Computed values

We ran DFT (r2SCAN) on hexagonal YInCO (P63mc) and found that its me* is 0.29 m₀. When C6H11AuCl2S3 (P212121) is calculated with r2SCAN+D3(BJ) (remark: doubtful: the cell isn't fully relaxed), the me* is 2.26 m₀.